Relaxed structures from a DFT study of N on O's site near the interface of amorphous HfO2 on amorphous In3GaZn2O8

They can include metastable forms and reference structures, such as a clean host or a free molecule. Learned potentials proposed many of the starting structures, and made any amorphous part.

A periodic cell (Ga10Hf40In30NO159Zn20, charge +5), relaxed in r2SCAN:
260
Lattice="11 0 0 0 11 0 0 0 26.6804" pbc="T T T"
In 1.73 9.275 0.305
O 4.322 5.733 0.358
O 5.095 10.977 0.524
Ga 0.836 4.102 0.756
O 3.482 8.263 0.764
O 10.509 5.407 0.908
In 9.634 1.838 0.982
Zn 5.101 1.868 1.068
O 0.413 7.796 1.151
Zn 6.917 7.414 1.448
O 6.974 5.309 1.467
O 7.423 9.641 1.499
O 8.867 7.355 1.596
In 9.641 9.403 1.837
O 0.577 2.629 1.907
O 1.94 5.038 2.033
In 4.873 9.512 2.018
O 0.735 10.213 1.953
In 1.876 0.968 2.064
In 3.681 6.49 2.164
Zn 7.245 0.395 2.304
In 8.882 5.284 2.328
O 3.585 2.168 2.38
Ga 0.752 6.471 2.425
O 9.254 0.412 2.517
Zn 5.939 4.106 2.529
O 6.394 2.245 2.553
O 9.137 3.216 2.742
O 5.407 7.607 2.795
O 3.172 10.431 2.989
Zn 3.027 3.772 3.29
O 2.14 7.314 3.354
O 4.592 5.005 3.542
O 5.85 10.688 3.589
O 10.541 5.884 3.681
Zn 4.361 0.918 3.769
In 1.606 9.243 3.761
Zn 7.813 2.366 3.929
In 10.978 3.446 3.934
O 10.33 9.099 3.924
O 0.756 1.31 4.213
O 7.932 5.665 4.226
In 10.049 0.139 4.561
In 5.846 6.604 4.675
In 9.315 7.388 4.709
O 1.871 3.776 4.859
O 8.111 0.688 4.996
O 7.354 8.097 4.977
O 3.669 1.471 5.434
In 6.734 9.966 5.368
O 7.122 3.081 5.604
O 9.818 3.664 5.645
Ga 8.136 4.658 5.803
O 3.942 6.915 5.763
O 1.968 9.239 5.819
In 1.681 1.569 6.121
In 2.66 5.278 6.097
O 6.355 5.452 6.336
O 4.83 9.765 6.42
Zn 5.476 3.528 6.511
O 10.879 0.189 6.551
O 10.016 8.081 6.553
Ga 3.482 8.489 6.56
Ga 4.356 0.507 6.848
In 7.72 1.495 6.981
Zn 0.439 9.311 6.986
O 7.542 10.421 7.249
O 3.839 4.048 7.265
O 1.008 5.62 7.267
O 8.878 5.453 7.381
O 5.657 1.636 7.457
In 10.593 4.068 7.64
O 2.825 0.558 7.856
O 0.964 2.449 7.938
Ga 9.311 7.164 7.918
O 9.173 2.373 8.125
Zn 6.747 6.019 8.1
O 3.006 8.182 8.397
In 10.522 0.723 8.556
O 6.591 4.089 8.737
Zn 1.475 6.644 8.811
O 7.71 7.63 8.772
O 0.659 9.773 8.953
In 7.088 9.773 9.117
In 4.588 4.465 9.184
Zn 2.333 2.187 9.272
O 10.572 7.117 9.303
In 2.793 10.112 9.398
Zn 5.506 1.425 9.458
O 5.021 10.497 9.631
O 2.903 5.501 9.734
O 9.132 10.115 9.729
O 7.358 1.23 9.8
In 8.167 3.355 9.832
O 10.143 4.332 9.814
O 5.511 6.422 9.773
O 4.134 2.622 10.023
Ga 10.454 8.857 10.17
In 3.796 7.411 10.295
O 10.576 1.295 10.534
O 2.345 0.662 10.704
Ga 9.845 5.884 10.85
In 7.177 7.104 10.922
O 1.684 7.221 10.997
O 6.631 9.079 11.162
In 8.665 0.608 11.275
O 8.026 5.25 11.334
O 9.256 7.657 11.313
O 1.878 3.223 11.367
O 3.505 9.159 11.411
Ga 5.141 10.157 11.591
In 2.098 5.236 11.702
Zn 0.795 0.293 11.758
O 8.7 2.697 11.823
In 10.811 3.037 11.79
O 0.085 9.501 11.882
In 3.497 1.938 11.959
O 10.937 5.205 12.225
O 5.376 0.986 12.261
O 4.366 4.686 12.32
O 4.983 6.693 12.591
N 5.196 5.454 12.835
In 1.538 8.233 12.764
Zn 7.89 3.993 13.013
In 9.306 8.769 13.108
O 8.467 10.687 13.088
O 10.992 1.367 13.195
O 5.248 9.93 13.554
O 2.743 1.043 13.714
O 2.205 6.208 13.651
O 10.795 7.526 13.946
O 7.75 7.647 13.899
O 6.526 2.948 14.014
Zn 5.966 8.196 13.954
O 1.162 3.657 14.107
Hf 6.081 0.819 14.309
O 9.265 4.49 14.347
Hf 0.051 5.562 14.319
Zn 3.459 10.338 14.35
Zn 9.463 0.636 14.554
O 2.446 8.734 14.551
Hf 1.069 1.466 14.917
Ga 2.539 4.143 15.162
O 0.103 10.627 15.312
O 7.713 0.425 15.438
O 4.136 4.952 15.381
Zn 8.377 6.73 15.422
Hf 3.082 7.007 15.431
O 4.938 7.739 15.569
O 4.913 1.935 15.683
O 10.266 2.177 15.718
Hf 5.881 3.796 15.731
O 1.557 5.587 16.012
O 5.361 10.502 16.013
O 7.093 5.364 16.069
O 10.036 5.911 16.192
O 2.504 10.984 16.202
O 2.258 2.688 16.296
Hf 9.243 3.809 16.351
O 7.494 2.764 16.536
Hf 0.995 9.62 16.81
O 7.531 7.764 17.01
Hf 4.133 0.712 17.1
O 2.201 7.861 17.118
Hf 5.732 8.795 17.141
Hf 7.769 0.929 17.396
O 10.565 8.186 17.459
O 10.957 4.029 17.677
Hf 0.486 6.339 17.705
O 9.373 10.601 17.752
Hf 1.791 3.319 18.13
O 5.606 4.285 18.08
Hf 6.966 5.868 18.081
O 8.506 4.63 18.16
O 5.919 1.184 18.365
O 9.173 1.994 18.401
O 5.115 7.33 18.359
Hf 8.841 8.712 18.446
O 4.288 9.947 18.387
O 7.047 9.89 18.45
O 1.115 10.57 18.547
O 3.373 1.989 18.631
O 2.061 5.181 18.768
O 0.842 1.979 19.219
Hf 10.341 0.486 19.379
Hf 5.232 2.899 19.537
Hf 9.85 3.649 19.519
O 10.553 5.922 19.501
O 8.07 7.065 19.458
Hf 3.537 8.144 19.5
O 1.465 7.736 19.762
Hf 5.84 10.622 20.046
O 9.865 9.383 20.087
Hf 2.413 0.691 20.151
O 6.868 2.683 20.495
O 4.507 1.05 20.687
O 8.576 4.576 20.717
Hf 1.42 5.796 20.707
O 3.572 6.539 20.675
O 9.75 1.94 20.814
O 2.662 9.747 20.775
O 4.979 8.992 20.852
O 0.417 3.981 20.963
O 0.567 0.154 21.082
O 4.332 3.766 21.11
Hf 9.167 6.41 21.143
Hf 0.636 9.055 21.259
O 7.303 10.674 21.306
O 2.271 1.95 21.716
O 0.019 6.991 21.878
Hf 7.474 3.598 22.147
O 7.97 7.683 22.108
Hf 0.265 2.15 22.166
Hf 4.325 5.547 22.32
O 6.343 5.291 22.377
O 2.175 5.641 22.564
Hf 4.136 2.166 22.697
Hf 3.842 9.158 22.669
Hf 8.186 9.596 22.69
O 1.92 8.563 22.842
O 10.187 9.404 22.845
O 4.194 0.056 23.111
O 8.765 5.355 23.075
O 6.169 2.389 23.246
O 8.895 2.649 23.338
O 4.771 7.415 23.276
O 3.985 4.047 23.632
O 0.575 0.703 23.756
O 0.434 3.291 23.827
Hf 7.212 6.656 23.849
Hf 1.316 6.879 23.9
O 7.25 8.713 24.269
O 8.604 10.974 24.262
O 3.205 1.841 24.563
Hf 9.709 4.228 24.595
Hf 7.498 1.734 24.747
Hf 10.48 10.264 24.749
O 6.116 0.222 24.934
O 10.889 5.929 24.923
O 3.713 9.216 24.872
O 5.707 5.803 24.999
O 2.796 6.308 25.054
Hf 4.116 0.136 25.302
Hf 1.168 1.902 25.314
O 0.576 8.517 25.274
O 8.013 3.558 25.517
O 8.377 6.317 25.498
Hf 3.865 4.306 25.627
Hf 4.455 7.398 25.667
Hf 7.255 9.916 26.116
O 10.848 0.568 26.246
O 10.583 3.126 26.201
O 9.27 9.18 26.238
O 5.309 3.115 26.311
O 2.162 3.527 26.292
Zn 6.734 4.727 26.341
Hf 10.011 7.147 26.389
O 2.39 0.335 26.533
O 6.059 8.27 26.551
O 7.919 0.983 26.675

A periodic cell (Ga10Hf40In30NO159Zn20, charge +4, net moment 1 μB), relaxed in r2SCAN:
260
Lattice="11 0 0 0 11 0 0 0 26.6804" pbc="T T T"
In 1.728 9.271 0.307
O 4.323 5.731 0.353
O 5.094 10.971 0.52
Ga 0.84 4.097 0.754
O 3.483 8.261 0.756
O 10.509 5.4 0.902
In 9.633 1.834 0.985
Zn 5.111 1.86 1.072
O 0.41 7.793 1.145
Zn 6.92 7.408 1.448
O 6.984 5.302 1.467
O 7.423 9.642 1.502
O 8.868 7.351 1.591
In 9.646 9.393 1.841
O 0.58 2.624 1.905
O 1.941 5.034 2.031
In 4.876 9.508 2.017
O 0.739 10.207 1.956
In 1.877 0.964 2.072
In 3.686 6.486 2.16
Zn 7.255 0.385 2.341
In 8.891 5.281 2.336
O 3.59 2.164 2.383
Ga 0.759 6.473 2.422
O 9.261 0.402 2.518
Zn 5.952 4.098 2.531
O 6.402 2.237 2.565
O 9.142 3.209 2.748
O 5.409 7.604 2.79
O 3.174 10.425 2.987
Zn 3.043 3.771 3.304
O 2.149 7.324 3.336
O 4.603 5.007 3.528
O 5.848 10.679 3.597
O 10.55 5.891 3.678
Zn 4.362 0.913 3.776
In 1.614 9.243 3.781
In 10.997 3.443 3.938
O 10.337 9.093 3.93
Zn 7.814 2.381 3.958
O 0.755 1.301 4.213
O 7.948 5.66 4.229
In 10.047 0.132 4.569
In 5.848 6.604 4.675
In 9.325 7.383 4.73
O 1.89 3.776 4.867
O 7.362 8.102 4.948
O 8.109 0.683 4.999
O 3.646 1.425 5.436
In 6.73 9.958 5.383
O 7.15 3.084 5.644
O 9.846 3.674 5.641
Ga 8.159 4.663 5.818
O 3.946 6.904 5.771
O 1.971 9.215 5.838
In 1.675 1.537 6.132
In 2.689 5.248 6.147
O 6.385 5.474 6.331
O 4.831 9.741 6.428
O 10.881 0.174 6.555
O 10.022 8.072 6.573
Ga 3.482 8.464 6.603
Zn 5.547 3.559 6.652
Ga 4.349 0.484 6.856
In 7.729 1.474 7.007
Zn 0.449 9.298 7.015
O 3.866 4.058 7.336
O 1.022 5.631 7.279
O 7.552 10.401 7.256
O 5.661 1.609 7.439
O 8.905 5.446 7.391
In 10.618 4.073 7.646
O 2.818 0.527 7.863
O 0.975 2.443 7.935
Ga 9.323 7.153 7.946
O 9.197 2.381 8.112
Zn 6.705 6.071 8.095
O 3.005 8.173 8.436
In 10.528 0.721 8.565
O 6.564 4.096 8.71
Zn 1.5 6.656 8.834
O 7.73 7.625 8.786
O 0.651 9.774 8.978
In 7.092 9.716 9.117
Zn 2.338 2.18 9.274
In 4.58 4.494 9.291
O 10.594 7.129 9.334
Zn 5.51 1.413 9.442
In 2.799 10.098 9.43
O 5.041 10.489 9.613
O 5.494 6.472 9.666
O 9.122 10.139 9.729
O 7.368 1.291 9.764
In 8.166 3.393 9.802
O 10.154 4.347 9.815
O 2.87 5.527 9.768
O 4.136 2.6 10.004
Ga 10.428 8.872 10.196
In 3.811 7.396 10.417
O 10.575 1.298 10.536
O 2.35 0.676 10.71
Ga 9.841 5.915 10.852
In 7.064 7.069 11.018
O 1.71 7.242 11.096
O 6.655 9.108 11.173
In 8.642 0.646 11.254
O 8.034 5.256 11.292
O 9.209 7.675 11.313
O 1.871 3.233 11.356
O 3.512 9.208 11.428
Ga 5.153 10.173 11.584
In 10.808 3.069 11.749
Zn 0.803 0.314 11.768
O 8.704 2.726 11.8
In 2.151 5.234 11.776
O 0.038 9.531 11.919
In 3.518 1.985 11.958
O 4.338 4.692 12.179
O 10.936 5.235 12.234
O 5.385 0.982 12.254
O 5.159 6.777 12.412
N 5.263 5.391 12.803
In 1.458 8.242 12.846
Zn 7.869 4.037 12.96
In 9.219 8.804 13.092
O 8.374 10.75 13.081
O 10.963 1.396 13.19
O 5.226 9.924 13.573
O 2.706 1.042 13.676
O 2.191 6.251 13.718
Zn 5.85 8.087 13.849
O 7.702 7.686 13.92
O 6.563 2.915 13.959
O 10.715 7.538 13.968
O 1.161 3.689 14.095
Hf 6.136 0.76 14.28
O 9.227 4.523 14.344
Hf 0.019 5.576 14.326
Zn 3.428 10.336 14.305
Zn 9.472 0.683 14.518
O 2.346 8.764 14.669
Hf 1.066 1.496 14.899
Ga 2.53 4.168 15.157
O 0.118 10.663 15.314
O 7.766 0.431 15.444
O 4.122 4.953 15.448
Zn 8.354 6.728 15.399
Hf 3.087 6.995 15.477
O 4.929 1.93 15.63
Hf 5.894 3.787 15.611
O 4.923 7.758 15.559
O 10.267 2.22 15.704
O 1.535 5.593 16.042
O 5.446 10.527 16.036
O 7.079 5.356 16.075
O 2.55 0.003 16.182
O 10.013 5.909 16.213
O 2.251 2.701 16.278
Hf 9.22 3.822 16.355
O 7.46 2.775 16.525
Hf 1.06 9.613 16.745
O 7.542 7.766 17.001
Hf 4.173 0.727 17.077
Hf 5.753 8.793 17.122
O 2.272 7.845 17.203
Hf 7.762 0.929 17.389
O 10.602 8.2 17.432
O 10.949 4.029 17.687
Hf 0.478 6.339 17.721
O 9.36 10.601 17.746
Hf 1.792 3.32 18.115
Hf 6.952 5.861 18.081
O 5.599 4.326 18.169
O 8.495 4.617 18.174
O 5.125 7.331 18.349
O 5.923 1.19 18.369
O 9.176 1.994 18.381
Hf 8.857 8.707 18.417
O 4.294 9.949 18.371
O 7.055 9.883 18.456
O 1.132 10.567 18.499
O 3.384 1.994 18.612
O 2.054 5.173 18.78
O 0.855 1.972 19.204
Hf 10.357 0.475 19.343
Hf 3.51 8.13 19.447
Hf 5.235 2.898 19.538
Hf 9.843 3.638 19.515
O 10.543 5.908 19.51
O 8.08 7.068 19.451
O 1.436 7.716 19.762
Hf 5.836 10.605 20.034
Hf 2.423 0.677 20.119
O 9.875 9.378 20.066
O 6.867 2.667 20.511
O 4.498 1.031 20.68
O 8.58 4.564 20.73
Hf 1.41 5.786 20.71
O 3.557 6.543 20.666
O 2.654 9.726 20.745
O 9.758 1.917 20.795
O 4.97 8.979 20.831
O 0.414 3.965 20.966
O 0.577 0.141 21.056
O 4.324 3.752 21.12
Hf 9.158 6.406 21.134
Hf 0.63 9.046 21.247
O 7.283 10.664 21.317
O 2.273 1.931 21.7
O 0.008 6.982 21.884
Hf 0.272 2.132 22.145
O 7.964 7.679 22.109
Hf 7.462 3.594 22.151
Hf 4.316 5.54 22.305
O 6.335 5.291 22.371
O 2.171 5.635 22.566
Hf 3.842 9.145 22.64
Hf 4.13 2.155 22.688
Hf 8.177 9.592 22.691
O 1.917 8.558 22.831
O 10.181 9.404 22.837
O 4.191 0.041 23.102
O 8.754 5.351 23.084
O 6.159 2.385 23.254
O 8.885 2.639 23.332
O 4.766 7.406 23.267
O 3.98 4.044 23.63
O 0.577 0.689 23.749
O 0.429 3.273 23.817
Hf 7.206 6.652 23.846
Hf 1.312 6.879 23.897
O 7.242 8.709 24.27
O 8.601 10.969 24.263
O 3.201 1.828 24.554
Hf 9.712 4.214 24.584
Hf 7.495 1.729 24.745
Hf 10.478 10.258 24.742
O 6.114 0.217 24.933
O 10.883 5.923 24.915
O 3.711 9.207 24.862
O 5.704 5.797 24.997
O 2.791 6.308 25.056
Hf 4.112 0.123 25.292
Hf 1.167 1.893 25.307
O 0.574 8.512 25.269
O 8.014 3.556 25.512
O 8.366 6.324 25.502
Hf 3.868 4.303 25.623
Hf 4.453 7.397 25.661
Hf 7.254 9.915 26.121
O 10.846 0.563 26.239
O 10.584 3.12 26.197
O 9.268 9.175 26.236
O 5.308 3.113 26.317
O 2.162 3.523 26.283
Zn 6.739 4.728 26.339
Hf 10.006 7.14 26.385
O 2.389 0.328 26.527
O 6.056 8.267 26.554
O 7.92 0.982 26.671

A periodic cell (Ga10Hf40In30NO159Zn20, charge +3), relaxed in r2SCAN:
260
Lattice="11 0 0 0 11 0 0 0 26.6804" pbc="T T T"
O 4.312 5.716 0.341
In 1.729 9.262 0.31
O 5.093 10.949 0.493
Ga 0.823 4.093 0.742
O 3.487 8.25 0.742
O 10.472 5.375 0.863
In 9.621 1.825 0.979
Zn 5.101 1.841 1.063
O 0.422 7.758 1.124
Zn 6.911 7.398 1.437
O 6.969 5.291 1.452
O 7.408 9.638 1.487
O 8.861 7.344 1.561
In 9.637 9.381 1.838
O 0.557 2.616 1.876
O 0.729 10.189 1.936
O 1.928 5.031 2.012
In 4.866 9.506 2.019
In 1.846 0.96 2.107
In 3.684 6.472 2.156
In 8.877 5.277 2.324
Zn 7.256 0.361 2.377
O 3.573 2.156 2.361
Ga 0.761 6.468 2.43
O 9.255 0.389 2.503
O 6.386 2.219 2.549
Zn 5.946 4.087 2.536
O 9.122 3.203 2.725
O 5.407 7.596 2.77
O 3.164 10.42 2.978
Zn 3.028 3.758 3.297
O 2.151 7.317 3.339
O 4.588 4.995 3.524
O 5.834 10.662 3.597
O 10.539 5.869 3.662
Zn 4.363 0.917 3.761
In 1.605 9.238 3.789
Zn 7.806 2.381 3.94
In 10.966 3.442 3.933
O 10.329 9.073 3.915
O 0.751 1.298 4.185
O 7.923 5.654 4.216
In 10.044 0.117 4.568
In 5.84 6.605 4.673
In 9.318 7.376 4.737
O 1.866 3.763 4.857
O 8.1 0.685 4.981
O 7.353 8.094 4.96
O 3.657 1.455 5.42
In 6.73 9.954 5.392
O 7.115 3.088 5.614
O 9.81 3.679 5.643
Ga 8.13 4.667 5.814
O 3.944 6.914 5.762
O 1.971 9.223 5.844
In 1.67 1.583 6.109
In 2.658 5.271 6.105
O 6.358 5.465 6.341
O 4.831 9.756 6.445
O 10.887 0.196 6.548
Zn 5.489 3.548 6.575
O 10.01 8.095 6.577
Ga 3.486 8.474 6.593
Ga 4.348 0.504 6.838
In 7.721 1.495 6.981
Zn 0.442 9.319 7.01
O 3.825 4.05 7.297
O 0.996 5.637 7.257
O 7.556 10.422 7.261
O 5.651 1.631 7.45
O 8.878 5.463 7.397
In 10.593 4.081 7.643
O 2.823 0.567 7.858
O 0.958 2.459 7.938
Ga 9.31 7.172 7.945
O 9.169 2.395 8.126
Zn 6.714 6.053 8.107
O 2.995 8.184 8.431
In 10.516 0.739 8.556
O 6.559 4.111 8.733
Zn 1.481 6.664 8.798
O 7.705 7.64 8.794
O 0.652 9.787 8.982
In 7.079 9.775 9.129
Zn 2.361 2.182 9.229
In 4.557 4.504 9.223
O 10.582 7.128 9.333
Zn 5.493 1.435 9.442
In 2.785 10.126 9.414
O 9.119 10.13 9.749
O 5.007 10.503 9.652
O 7.344 1.262 9.788
In 8.147 3.382 9.817
O 10.143 4.347 9.838
O 2.862 5.54 9.764
O 5.485 6.454 9.767
O 4.128 2.635 10.022
Ga 10.445 8.879 10.198
In 3.78 7.443 10.364
O 10.564 1.304 10.54
O 2.338 0.697 10.704
Ga 9.844 5.916 10.864
In 7.136 7.118 10.945
O 1.683 7.261 11.088
O 6.632 9.112 11.208
In 8.64 0.636 11.266
O 8.025 5.277 11.339
O 9.238 7.685 11.328
O 1.876 3.259 11.419
O 3.485 9.208 11.491
Ga 5.131 10.182 11.606
In 10.801 3.074 11.732
Zn 0.795 0.326 11.766
O 8.692 2.723 11.814
In 2.108 5.269 11.751
O 0.043 9.546 11.934
In 3.502 1.974 11.959
O 5.378 0.996 12.282
O 4.328 4.703 12.331
O 10.925 5.242 12.257
O 4.982 6.729 12.615
In 1.496 8.278 12.841
N 5.193 5.455 12.871
Zn 7.899 4.038 12.988
In 9.247 8.813 13.107
O 8.366 10.748 13.101
O 10.96 1.414 13.199
O 5.223 9.944 13.605
O 2.694 1.042 13.684
O 2.2 6.255 13.722
O 7.729 7.678 13.928
Zn 5.919 8.162 13.901
O 6.569 2.949 13.994
O 10.745 7.557 13.988
O 1.152 3.701 14.135
Hf 6.154 0.783 14.286
Hf 0.038 5.595 14.339
Zn 3.42 10.349 14.314
O 9.235 4.546 14.371
Zn 9.485 0.687 14.511
O 2.344 8.769 14.707
Hf 1.068 1.52 14.901
Ga 2.542 4.183 15.167
O 0.139 10.678 15.326
O 7.788 0.453 15.448
O 4.142 4.966 15.437
Zn 8.38 6.713 15.405
Hf 3.105 7.008 15.486
O 4.938 1.924 15.64
O 4.942 7.772 15.572
O 10.271 2.221 15.718
Hf 5.901 3.785 15.674
O 7.088 5.363 16.085
O 1.562 5.614 16.058
O 5.505 10.53 16.067
O 10.038 5.913 16.234
O 2.583 10.998 16.194
O 2.269 2.712 16.286
Hf 9.238 3.825 16.366
O 7.48 2.774 16.548
Hf 1.087 9.612 16.734
O 7.56 7.76 17.007
Hf 4.203 0.713 17.089
Hf 5.773 8.789 17.143
O 2.32 7.849 17.233
Hf 7.777 0.92 17.393
O 10.631 8.203 17.433
O 10.968 4.024 17.693
Hf 0.503 6.345 17.74
O 9.37 10.592 17.745
Hf 1.808 3.315 18.124
O 5.609 4.301 18.129
Hf 6.964 5.862 18.088
O 8.505 4.614 18.179
O 5.942 1.182 18.381
O 9.194 1.984 18.383
O 5.149 7.312 18.361
Hf 8.879 8.698 18.417
O 4.316 9.935 18.375
O 7.076 9.87 18.475
O 1.149 10.56 18.493
O 3.399 1.984 18.61
O 2.076 5.168 18.786
O 0.871 1.958 19.2
Hf 10.373 0.466 19.34
Hf 3.511 8.119 19.436
Hf 5.244 2.893 19.537
Hf 9.857 3.628 19.518
O 10.553 5.899 19.512
O 8.095 7.06 19.451
O 1.436 7.701 19.752
Hf 5.851 10.599 20.043
Hf 2.434 0.667 20.117
O 9.886 9.372 20.065
O 6.879 2.678 20.5
O 4.511 1.031 20.676
O 8.591 4.554 20.725
Hf 1.42 5.774 20.715
O 3.562 6.545 20.668
O 2.665 9.711 20.73
O 9.774 1.904 20.791
O 4.986 8.974 20.83
O 0.428 3.954 20.956
O 0.591 0.127 21.052
O 4.325 3.753 21.104
Hf 9.168 6.394 21.142
Hf 0.64 9.036 21.245
O 7.3 10.672 21.317
O 2.279 1.924 21.692
O 0.018 6.971 21.883
O 7.97 7.672 22.097
Hf 0.278 2.12 22.153
Hf 7.472 3.595 22.151
Hf 4.323 5.537 22.307
O 6.339 5.287 22.355
O 2.177 5.627 22.563
Hf 3.855 9.132 22.636
Hf 4.135 2.149 22.684
Hf 8.193 9.585 22.68
O 1.93 8.547 22.819
O 10.197 9.389 22.827
O 4.186 0.033 23.086
O 8.755 5.345 23.069
O 6.164 2.376 23.23
O 8.902 2.632 23.313
O 4.787 7.397 23.256
O 3.986 4.035 23.619
O 0.581 0.683 23.741
O 0.441 3.271 23.804
Hf 7.2 6.652 23.842
Hf 1.313 6.876 23.897
O 7.248 8.711 24.25
O 8.615 10.966 24.235
O 3.208 1.825 24.543
Hf 9.718 4.205 24.578
Hf 7.503 1.713 24.726
Hf 10.48 10.246 24.743
O 3.726 9.192 24.842
O 6.116 0.208 24.907
O 10.884 5.914 24.899
O 5.701 5.78 24.985
O 2.796 6.298 25.036
Hf 4.111 0.112 25.281
Hf 1.169 1.876 25.311
O 0.579 8.503 25.257
O 7.997 3.555 25.471
O 8.366 6.319 25.478
Hf 3.863 4.289 25.616
Hf 4.455 7.384 25.663
Hf 7.248 9.912 26.114
O 10.843 0.548 26.23
O 10.572 3.095 26.169
O 9.263 9.168 26.216
O 5.299 3.095 26.301
O 2.147 3.523 26.266
Zn 6.728 4.704 26.333
Hf 10.002 7.129 26.377
O 2.384 0.314 26.492
O 6.072 8.243 26.519
O 7.924 0.975 26.636
